DFT (LDA) predicts that TiTaC2 (#123) has a ρλ perpendicular to the c-axis of 9.404 10⁻¹⁶ Ω m² and a ρ × λ parallel to the c axis of 9.399 10⁻¹⁶ Ω m².

DFT (PBE) gives Li (#229) (biaxially strained by -0.75% in the (111) plane) a ρλ perpendicular to the c-axis of 9.335 10⁻¹⁶ Ω m² and a ρ × λ parallel to the c axis of 9.393 10⁻¹⁶ Ω m².

DFT (r2SCAN) gives HfWC2 (P-3m1) (on the lattice of HfTaC2) a ρλ perpendicular to the c-axis of 15.66 10⁻¹⁶ Ω m² and a ρ × λ parallel to the c axis of 16.03 10⁻¹⁶ Ω m².

DFT (r2SCAN) gives hcp Y a ρλ perpendicular to the c-axis of 16.44 10⁻¹⁶ Ω m² and a ρ × λ parallel to the c axis of 6.363 10⁻¹⁶ Ω m².

DFT (PBEsol) predicts that Pt3Ir (#187) has a ρλ perpendicular to the c-axis of 4.358 10⁻¹⁶ Ω m² and a ρ × λ parallel to the c axis of 6.447 10⁻¹⁶ Ω m².

DFT (PBE) predicts that beta-LiAl (biaxially strained by +2% in the (001) plane) has a ρλ perpendicular to the c-axis of 29.87 10⁻¹⁶ Ω m², a ρ × λ parallel to the c axis of 55.61 10⁻¹⁶ Ω m², a strain-induced change in total energy of 1.917 meV atom⁻¹ and an average in-plane normal stress (+ tensile, − compressive) of 1.079 GPa.

DFT (LDA) predicts that δ-TiH2 (biaxially strained by -4.5% in the (001) plane) has a ρλ perpendicular to the c-axis of 16.02 10⁻¹⁶ Ω m², a ρ × λ parallel to the c axis of 22.70 10⁻¹⁶ Ω m², a strain-induced change in total energy of 1.858 meV atom⁻¹ and an average in-plane normal stress (+ tensile, − compressive) of -4.050 GPa.

DFT (r2SCAN) gives hcp Mg (at 6 GPa) a ρλ perpendicular to the c-axis of 10.81 10⁻¹⁶ Ω m² and a ρ × λ parallel to the c axis of 9.636 10⁻¹⁶ Ω m².

DFT (r2SCAN) predicts that L12 ScAl3 (biaxially strained by +0.8% in the (111) plane) has a ρλ perpendicular to the c-axis of 13.37 10⁻¹⁶ Ω m², a ρ × λ parallel to the c axis of 13.29 10⁻¹⁶ Ω m², a strain-induced change in total energy of 1.440 meV atom⁻¹ and an average in-plane normal stress (+ tensile, − compressive) of 1.702 GPa.

DFT (PBEsol) predicts that AlB2-type LuB2 (P6/mmm) has a ρλ perpendicular to the c-axis of 9.405 10⁻¹⁶ Ω m² and a ρ × λ parallel to the c axis of 11.61 10⁻¹⁶ Ω m².

DFT (r2SCAN) predicts that MoRuRhAl (#99) (same cell size and shape as NbRuRhAl) has a ρλ perpendicular to the c-axis of 7.985 10⁻¹⁶ Ω m² and a ρ × λ parallel to the c axis of 12.66 10⁻¹⁶ Ω m².

DFT (PBEsol) gives Ti (P6/mmm) a ρλ perpendicular to the c-axis of 13.04 10⁻¹⁶ Ω m², a ρ × λ parallel to the c axis of 14.26 10⁻¹⁶ Ω m² and an energy with respect to the hexagonal close-packed structure of -13.83 meV atom⁻¹.

DFT (r2SCAN) predicts that WMoCAl (P3m1) has a ρλ perpendicular to the c-axis of 9.095 10⁻¹⁶ Ω m² and a ρ × λ parallel to the c axis of 22.40 10⁻¹⁶ Ω m².

DFT (PBEsol) predicts that B1 HfN (biaxially strained by +3% in the (001) plane) has a ρλ perpendicular to the c-axis of 6.971 10⁻¹⁶ Ω m², a ρ × λ parallel to the c axis of 6.430 10⁻¹⁶ Ω m², a strain-induced change in total energy of 39.37 meV atom⁻¹ and an average in-plane normal stress (+ tensile, − compressive) of 17.30 GPa.

DFT (PBEsol) gives Si-II a ρλ perpendicular to the c-axis of 6.112 10⁻¹⁶ Ω m² and a ρ × λ parallel to the c axis of 6.053 10⁻¹⁶ Ω m².

DFT (PBEsol) predicts that CdI2-type PdTe2 (biaxially strained by -2.4% in the (0001) plane) has a ρλ perpendicular to the c-axis of 12.03 10⁻¹⁶ Ω m², a ρ × λ parallel to the c axis of 12.35 10⁻¹⁶ Ω m², a strain-induced change in total energy of 10.59 meV atom⁻¹ and an average in-plane normal stress (+ tensile, − compressive) of -2.995 GPa.